DFT results

Task: estimate the DFT (PBE) result for B2NP in R3m.
Answer: second-order elastic constant C13 71.25 GPa, second-order elastic constant C33 599.7 GPa and second-order elastic constant C44 179.7 GPa

Q: What does DFT (PBEsol) give for ZrAl in P4/mmm?
A: The second-order elastic constant C13 is 83.81 GPa, the second-order elastic constant C33 is 155.3 GPa, the second-order elastic constant C44 is 101.8 GPa, the Poisson's ratio (Voigt–Reuss–Hill average) is 0.277, the longitudinal wave velocity of the polycrystalline aggregate is 5.995 km s⁻¹ and the transverse acoustic velocity vT in polycrystalline form is 3.332 km s⁻¹.

Task: estimate the DFT (PBE) result for ZnHgS2 in P3m1.
Answer: second-order elastic constant C13 38.61 GPa, second-order elastic constant C33 115.1 GPa, second-order elastic constant C44 19.28 GPa, Poisson's ratio (Voigt–Reuss–Hill average) 0.332, longitudinal wave velocity of the polycrystalline aggregate 3.833 km s⁻¹ and transverse acoustic velocity vT in polycrystalline form 1.922 km s⁻¹

Q: What does DFT (PBE) give for TaN in P63/mmc?
A: The second-order elastic constant C13 is 170.1 GPa, the second-order elastic constant C33 is 634.1 GPa and the second-order elastic constant C44 is 208.7 GPa.

Q: What does DFT (PBE) give for YScAl2O6 in P-3m1?
A: The second-order elastic constant C13 is 142.0 GPa, the second-order elastic constant C33 is 277.8 GPa, the second-order elastic constant C44 is 129.9 GPa, the Poisson's ratio (Voigt–Reuss–Hill average) is 0.286, the longitudinal wave velocity of the polycrystalline aggregate is 8.520 km s⁻¹ and the transverse acoustic velocity vT in polycrystalline form is 4.665 km s⁻¹.

Q: What does DFT (PBEsol) give for wurtzite MgO in P63mc (at the lattice parameters of ZnO)?
A: The second-order elastic constant C13 is 86.44 GPa, the second-order elastic constant C33 is 175.3 GPa, the second-order elastic constant C44 is 48.91 GPa, the Poisson's ratio (Voigt–Reuss–Hill average) is 0.326, the longitudinal wave velocity of the polycrystalline aggregate is 8.198 km s⁻¹ and the transverse acoustic velocity vT in polycrystalline form is 4.168 km s⁻¹.
In experiments on MgO (periclase, Fm-3m), the longitudinal speed of sound is 9.7 km/s (298 K, VRH aggregate from single-crystal moduli). In experiments on MgO (phase not stated), the Poisson's ratio is 0.18 (zero pressure). In experiments on unstrained MgO (Fm-3m), the transverse speed of sound is 5.76 km/s (293 K).

Task: estimate the DFT (PBEsol) result for WMoN2 in P-3m1.
Answer: second-order elastic constant C13 243.0 GPa, second-order elastic constant C33 835.7 GPa, second-order elastic constant C44 301.9 GPa, Poisson's ratio (Voigt–Reuss–Hill average) 0.239, longitudinal wave velocity of the polycrystalline aggregate 7.523 km s⁻¹ and transverse acoustic velocity vT in polycrystalline form 4.407 km s⁻¹

Task: estimate the DFT (PBE) result for GeSi4C5 in I-4m2.
Answer: second-order elastic constant C13 123.0 GPa, second-order elastic constant C33 364.8 GPa and second-order elastic constant C44 226.0 GPa

Task: estimate the DFT (PBEsol) result for In2F in P-3m1.
Answer: second-order elastic constant C13 29.91 GPa, second-order elastic constant C33 81.36 GPa, second-order elastic constant C44 4.49 GPa, Poisson's ratio (Voigt–Reuss–Hill average) 0.410, longitudinal wave velocity of the polycrystalline aggregate 2.909 km s⁻¹ and transverse acoustic velocity vT in polycrystalline form 1.133 km s⁻¹

Q: What does DFT-LDA give for Li2TaSbO6 in R3?
A: The second-order elastic constant C13 is 103.8 GPa, the second-order elastic constant C33 is 299.8 GPa, the second-order elastic constant C44 is 128.5 GPa, the Poisson's ratio (Voigt–Reuss–Hill average) is 0.211, the longitudinal wave velocity of the polycrystalline aggregate is 6.602 km s⁻¹ and the transverse acoustic velocity vT in polycrystalline form is 3.998 km s⁻¹.

Task: estimate the DFT (PBE) result for CsTlBr2 in P-3m1.
Answer: second-order elastic constant C13 9.45 GPa, second-order elastic constant C33 23.49 GPa, second-order elastic constant C44 7.51 GPa, Poisson's ratio (Voigt–Reuss–Hill average) 0.317, longitudinal wave velocity of the polycrystalline aggregate 2.077 km s⁻¹ and transverse acoustic velocity vT in polycrystalline form 1.076 km s⁻¹

Task: estimate the PBE+D3(BJ) result for Ga2TeSe in P-3m1.
Answer: second-order elastic constant C13 10.70 GPa, second-order elastic constant C33 37.75 GPa, second-order elastic constant C44 10.26 GPa and Poisson's ratio (Voigt–Reuss–Hill average) 0.242